DFT-PBE predicts that cubic PtCoSi (space group F-43m, no. 216) has an energy of formation of -0.50 eV per atom. DFT-PBEsol gives β-Ti$_{3}$Au (+0.8% (001) biaxial strain) a density of states within about 0.2 eV of the Fermi level of 0.971 states/eV per atom, an energy relative to the unstrained cell of 1.577 meV/atom and a mean in-plane stress, positive in tension of 2.388 GPa. MACE-MPA-0 (machine-learned potential) predicts that Na2BiPO6 (space group R-3) (remark: without LO-TO splitting) has a top optical phonon of 595 cm⁻¹. DFT-PBEsol gives rutile (TiO$_{2}$) (ε_[001] = +3%, uniaxial) a lattice constant a of 4.548 Å, a lattice constant c of 3.031 Å, a density of 4.232 g/cm³, a mean distance to the nearest neighbour of 1.960 Å, a shortest distance from Ti to its first shell of neighbours of 1.960 Å and a longest distance from Ti to its first shell of neighbours of 1.968 Å. When unstrained TiO2 (rutile, P42/mnm) is measured, a = 4.585, c = 2.953 Å and the density is 4.25 g/cm³ (from X-ray cell). DFT-PBEsol predicts that rhombohedral LiAgBi$_{2}$O$_{6}$ (space group R32, no. 155) (at the lattice parameters of LiAgTa$_{2}$O$_{6}$) has a mean distance to the nearest neighbour of 1.970 Å and a mean distance from the Bi site to its 6 nearest neighbours of 2.060 Å. PBE+D3(BJ) gives trigonal MoVS$_{2}$Se$_{2}$ (space group P3m1, no. 156) (-2.4% (0001) biaxial strain) (remark: doubtful: the average over energy may be far from the value at the Fermi level itself, and can even change the other way) a density of states within about 0.2 eV of the Fermi level of 0.311 states/eV per atom and a spin polarisation near the Fermi level of -17.15 %. DFT-PBEsol predicts that Cu3Au3Sn2 (space group P-6m2) (+1.6% biaxial strain in the (10-10) plane) has a calculated band gap of 0.00 eV. DFT-PBE predicts that orthorhombic ZrTiGe$_{2}$Si$_{2}$ (space group F222, no. 22) (-0.75% (001) biaxial strain) has a volume of 16.2 Å³ per atom. SevenNet-l3i5 (machine-learned potential) gives orthorhombic FeCoPdAu (space group Pmmm, no. 47) a bulk modulus of 187 GPa. DFT-PBE gives rhombohedral Zn$_{2}$SnGeO$_{6}$ (space group R3, no. 146) an elastic constant C33 of 262.9 GPa, an elastic constant C44 of 74.04 GPa, a Poisson's ratio (Hill average) of 0.301, a longitudinal speed of sound in a polycrystal of 6.712 km/s, a transverse speed of sound in a polycrystal of 3.581 km/s and an elastic Debye temperature of 538.1 K. DFT-r2SCAN predicts that a sheet of GeS has an ionization potential of 5.36 eV. DFT-PBE predicts that trigonal K$_{3}$S$_{2}$O (space group P3, no. 143) (remark: doubtful) has a hole mass (harmonic mean over directions) of 3.673 m_e.